Computed values

Within r²SCAN, 46SnO2-28ZnO-26SiO2 glass (mol%) (remark: a learned potential made the glass) is found to have a DC dielectric constant of 11.9.
Within r²SCAN, 48.1La2O3-40TiO2-11.9HfO2 glass (mol%) (remark: a learned potential made the glass) is found to have a DC dielectric constant of 23.6.